Computed values

Task: estimate the r2SCAN on r2SCAN+rVV10 geometries result for a surface O atom (bonded to 5 Mg, and to Si of the adsorbate; 0.1 Å above the adsorbate-free surface's top heavy atom) beside intact adsorbed SiH2(NEt2)2 on bare (100) face of MgO (at a coverage of 0.57/nm²).
Answer: Bader charge of O (ground state) -1.70 e and Bader charge of O (with the core hole, counting its charge) -0.99 e

Task: estimate the HSE06 ΔSCF result for an N atom (bonded to 1 H at 1.03 Å and 3 Si at 1.79 to 1.90 Å; bonded to the added H; 0.5 Å into the amorphous Si4O5N2 from the interface) at a regular Si-Si bond with added 2 H (charge +2; 0.6 Å into the Si from the interface) in a stack of Si(001)–Si$_4$O$_5$N$_2$ interface (remark: atoms' shifts narrowly missed their lab check; one small model of the interface).
Answer: core-level N 1s binding-energy shift (relative to the same atom without the defect) 2.95 eV

Q: What does CCSD(T)//ωB97X-D3(BJ) give for the gas-phase dissociative electron attachment e⁻ + TeMe(OtBu) → TeMe + OtBu⁻ (remark: not checked against measurements)?
A: The thermochemical threshold energy at 0 K is 0.41 eV.

Task: estimate the LC-ωPBE-D3(BJ)/SMD//B3LYP-D4 result for Si–O bond cleavage in Si(OH)F$_2$-OSi(OH)$_3$ (a cluster model of SiO$_2$) by aqueous F⁻ in the presence of NH$_4$⁺ (microsolvated by 3 additional H2O, c(preassociated etchant) = 1 mol/L, associative path) (remark: this method missed its lab check; the change with temperature is unreliable).
Answer: log10 of the Eyring rate per bond in s⁻¹ (80 °C, 1 mol/L of preassociated etchant) 3.5

Task: estimate the HSE06 on r2SCAN geometries result for an In atom (bonded to 5 O; 3.08 Å from the defect) at interstitial H (charge -1; as a hydroxyl; nearest metals Zn at 2.5 Å, Zn at 2.5 Å, In at 2.6 Å, In at 2.9 Å and In at 3.1 Å) in amorphous oxide of In and Zn in the atomic ratio 1:1 (remark: such values missed their lab check, which had only other elements; a learned potential made the glass; it may ionize in a larger cell; metals trap two of the electrons, and in HSE06 such forms are almost never as stable as charge +1; includes a lasting rearrangement of the glass).
Answer: quadrupole coupling C_Q of ¹¹⁵In 256 MHz

Task: estimate the rev-vdW-DF2 result for an ordered monolayer of the thiol C10H5F17S (R-SH → RS* + H*, R = 1H,1H,2H,2H-perfluorodecyl, H* on a surface anion) on bare (1$\bar{1}$02)-oriented α-Al$_2$O$_3$ substrate (2.05 molecules/nm², 1 per cell) (remark: this kind of calculation missed its lab check).
Answer: monolayer thickness (from the uncoated surface's top atom to the molecules', not counting H) 9.1 Å

Q: What does RPBE ΔSCF on r2SCAN+rVV10 geometries give for a surface Co atom (bonded to 6 Si, and to Cl of the adsorbate; 0.6 Å below the adsorbate-free surface's top heavy atom) beside reacted PCl3 (split into P (on Co and Si), 2 × Cl (on Si) and Cl (on Co and Si)) on CoSi$_2$(111) (bare, Si-Co-Si termination) (at a coverage of 0.91/nm²) (remark: its lab check passed, but had no case like this; its calibration, in a metal, may not carry over; other products may be lower)?
A: The core-level Co 2p3/2 binding energy (from the Fermi level, calibrated to one measured line) is 778.20 eV.

Task: estimate the PBEsol on HSE06 geometries result for Rh at the Si position in 4H-CSi (4H polytype, charge -2, spin 3/2, on the hexagonal site of Si, about C3v symmetry, nucleus: Si with 4 C at 1.82 to 1.90 Å, 3.07 Å from the atom with the most spin, mean of 6 alike) (remark: the isotropic part lacks core polarization).
Answer: isotropic ²⁹Si hyperfine coupling a -4.09 MHz and axial ²⁹Si hyperfine coupling b (A∥ = a + 2b) 0.25 MHz

Task: estimate the HSE06-D3(BJ)//r2SCAN+rVV10 result for the reaction Li* + F* + en(g) → Li vacancy + LiF(en)(g) (en = ethylenediamine) at a top Li atom (originally bonded to 5 F) on LiF (100) surface (1.18 nm² surface cell) (remark: not checked against measurements).
Answer: overall reaction energy per atom removed 2.84 eV

Task: estimate the optB88-vdW on rev-vdW-DF2 geometries result for an ordered monolayer of the sulfonic acid C4H10O3S (R-SO3H → RSO3* + ½ H2, R = butyl) on bare NiAl(110) (remark: not checked against measurements; a small difference, which magnifies errors).
Answer: reaction energy per added molecule (on going from 3.46 to 4.33 per nm², negative if favourable) -2.3 eV

Q: What does r2SCAN give for Sn-doped BAs (F-43m, 6.25% of B sites substituted, 2.3×10²¹ cm⁻³) (periodic dopants in the neutral charge state, lattice vectors of the r2SCAN-relaxed undoped host, spin-orbit effects omitted) (remark: not checked against measurements)?
A: The Fermi level above the conduction band edge (undoped host with as many electrons in jellium) is 0.442 eV.

Q: What does RPBE//rev-vdW-DF2 give for AlI3 adsorbed on Al-terminated Al3Ti(110) precovered with 17.9 Ti per nm² (1.4 nm² cell) (remark: the same calculation in rev-vdW-DF2 missed its lab check on clean surfaces; the surface itself rearranges; the program warned about an electronic state; an adsorbate has partly split; it may split as it lands)?
A: The adsorption energy (negative if bound) is -2.99 eV.

Task: estimate the ωB97X-D3(BJ) result for the pre-reaction complex of the gas-phase ligand exchange HfHCl$_3$ + BH$_3$ → HfH$_2$Cl$_2$ + BH$_2$Cl (spin-zero state).
Answer: Hf-Cl distance (bond that the reaction breaks) 2.32 Å, Hf-Cl Mayer bond order (bond that the reaction breaks) 1.19, B-H distance (bond that the reaction breaks) 1.25 Å, B-H Mayer bond order (bond that the reaction breaks) 0.66, Hf-H distance (bond that the reaction forms) 2.11 Å and Hf-H Mayer bond order (bond that the reaction forms) 0.29

Q: What does r2SCAN give for an O atom (bonded to 2 In and 1 Ga; 2.84 Å from the defect) at an O vacancy with one H 2.1 Å away (charge -1; as H on metal; the missing O was bonded to 2 In and 1 Ga; the metals nearest to the vacant site are Ga at 1.5 Å, In at 1.7 Å, In at 2.3 Å, Ga at 3.8 Å and In at 3.9 Å) in amorphous InGaZnO_x (In/Ga/Zn molar ratio 2/1/1) (remark: such values missed their lab check; a learned potential made the glass; metals trap two of the electrons, and in HSE06 such forms are almost never as stable as charge +1)?
A: The quadrupole coupling C_Q of ¹⁷O is 5.60 MHz and the field-gradient asymmetry η is 0.66.

Q: What does HSE06 give for the Al–vacancy complex (Al$_{\mathrm{Si}}$–V$_{\mathrm{N}}$) in beta-N$_4$Si$_3$ (N site with 3 Si ligands, mean bond length 1.73 Å, net spin moment 1 μB when the charge is +1 and 0 μB when it is 0) (remark: one charge is never the lowest (negative U); such energies were too low in their lab check)?
A: The vertical emission energy if radiative (electron capture at charge +1) is 3.62 eV and the vertical photoionization energy (hole release from charge +1) is 2.15 eV.

Task: estimate the ωB97X-D3(BJ) result for gaseous MnCp(CO)2(PF3) (name: dicarbonyl(cyclopentadienyl)(trifluorophosphine)manganese).
Answer: zero-point energy 3.142 eV